DFT results

At the r2SCAN+rVV10 level, one He atom in glassy SiO_x at x = 1.5 (Si44O66 structural model) (at one cell's bottleneck, in a ring of 7 Si and 6 O atoms, centred 2.16 Å from the nearest atom of the undisturbed glass, closest contact He to O 2.34 Å, at the transition state) (remark: the glass is a bond-switching model) shows a He Bader charge of -0.02 e, a displacement of the most displaced atom of the amorphous host of 0.18 angstrom and a deformation energy of the glass of 0.05 eV.
At the r2SCAN+rVV10 level, one He atom in amorphous MgSiO3 (at one cell's lowest site, centred 2.52 Å from the nearest atom of the undisturbed glass, closest contact He to Mg 2.49 Å, at rest) (remark: a learned potential made the glass; bonds of the glass change) shows a He Bader charge of -0.02 e, a displacement of the most displaced atom of the amorphous host of 0.65 angstrom and a deformation energy of the glass of -0.02 eV.